Calculated properties

formula, space group, case, method, remark, A_iso(²⁹Si) [MHz], ²⁹Si anisotropic hyperfine parameter b (with A∥ = a + 2b) [MHz]
diamond cubic silicon, Fd3̄m, "point defect Reᵢ, charge 0, spin 1/2, about D2 symmetry, nucleus: Si with 4 Si at 2.35 to 2.36 Å, 5.95 Å from the atom with the most spin, mean of 4 alike", DD-PBE0 on HSE06 geometries, sensitive to the k-mesh; the isotropic part lacks core polarization, -14.5, -0.78